Simulation summary

| Crystal | observed | Method | Remark | Result |
|---|---|---|---|---|
| Fd-3m C(111) on Pnma BaSi2O5(100) | - | r²SCAN+rVV10 with HSE06 band edges | - | band offset VBM(film) − VBM(substrate) 0.16 eV; band offset CBM(film) − CBM(substrate) -1.22 eV |
| Co(0001)/KCl(110) (rock salt type) interface | - | r²SCAN+rVV10 with HSE06 band edges | - | n-SBH 2.48 eV |
| cubic AlAs(110)/cubic GaAs(110) interface | the interface of GaAs with AlAs: valence band offset = 0.5 eV (in size) | r²SCAN+rVV10 | - | band offset VBM(film) − VBM(substrate) -0.56 eV |
| I-4 Ni3P(110) on P42/mnm ZnF2(110) | - | r²SCAN+rVV10 | - | minimum interfacial distance 2.05 Å; interface dipole (ID) -0.79 eV |
| crystalline HfZrC2 on amorphous HfO2 with 7 O/nm² between them | - | DFT-r2SCAN | a learned potential made the glass | work function of the separated electrode 5.135 eV |
| MgY on 6H-SiC(000-1) | - | r²SCAN with HSE06 band edges | this method failed its lab check | n-SBH 1.38 eV; p-SBH 1.53 eV |
| film of 1T'-MoTe2(001) on tetragonal CdSiAs2(110) | - | r²SCAN+rVV10 | this method failed a lab check: work of separation | work of separation per unit area 0.28 J m⁻² |
| InSe monolayer supported on Cu3Au(111) | - | r²SCAN+rVV10 | - | unrelaxed work of separation W_sep 0.667 J m⁻²; equilibrium interlayer distance d_eq 2.532 Å; WF of the contact 4.955 eV; vacuum level with the sheet relative to that without it -0.539 eV |
| AlGaN2(0001)–ErSb interface | - | r²SCAN with HSE06 band edges | this method failed its lab check; 4f levels left out | n-SBH 1.23 eV; p-SBH 2.96 eV |
| film of orthorhombic Co2Si(001) on trigonal Te(10-10) | - | r²SCAN+rVV10 | this method failed a lab check: work of separation | work of separation per unit area 2.17 J m⁻² |
| α-In2Se3 monolayer (tetrahedral In down) supported on Co(0001) | - | r²SCAN+rVV10 | the sheet didn't stay whole | unrelaxed work of separation W_sep 2.124 J m⁻²; equilibrium interlayer distance d_eq 2.092 Å; WF of the contact 5.129 eV; vacuum level with the sheet relative to that without it 0.133 eV |
| InAs(001)–Mo3Ga interface | - | DFT-r2SCAN | - | specific interfacial energy 1.51 J m⁻² |